* NaCl-type CaO with 4 Sr substituted for Ca per 16 formula units, one quasi-random cell, stress-free, space group Fmm2: r2SCAN+rVV10 (remark: not checked against measurements) VBM O fraction 0.93, VBM Sr fraction 0.07, fractional contribution of calcium to the conduction band edge 0.67, fractional contribution of strontium to the conduction band edge 0.31